Simulation summary

r2SCAN run on monoclinic Cd₃PtO₈B₂ (space group C2/m, No. 12) finished: occupation n_4d per Cd atom = 9.9, DOS-weighted average of E − E_VBM over occupied Cd 4d states = -6.48 eV, occupation n_5d per Pt atom = 7.7, DOS-weighted average of E − E_VBM over occupied Pt 5d states = -3.34 eV, occupation n_2p per B atom = 1.0, DOS-weighted average of E − E_VBM over occupied B 2p states = -4.65 eV
r2SCAN run on orthorhombic BaPt₂Ge₂ (barium platinum germanide) (space group Cmcm, No. 63) finished: occupation n_5p per Ba atom = 6.0, occupied Ba 5p band center relative to the Fermi level = -13.84 eV, occupation n_5d per Pt atom = 9.0, occupied Pt 5d band center relative to the Fermi level = -3.70 eV, occupation n_4s per Ge atom = 1.6, occupied Ge 4s band center relative to the Fermi level = -8.59 eV